Simulation summary

Formula; Space group; Method; Remark; Result
As3Ba3Sb2Ta; P63/mcm; DFT-r2SCAN; -; energy of formation -1.0 eV per atom
Zr14Nb2Fe3; P6/mmm; DFT-r2SCAN; the magnetic order is undecided; net moment 0.0 μB per atom